Hf2NS in P63/mmc | HISS | computed energy band gap 0.00 eV
Cd2Mg2SeTe3 in R3m | PBEsol (remark: without LO-TO splitting) | highest Γ-point phonon frequency 271 cm⁻¹
ScAl2N3 in Imm2 | r2SCAN | mean atomic volume 11.7 Å³ per atom
HfRe3S6Te2 in P3m1 | rVV10 | mean atomic volume 21.1 Å³ per atom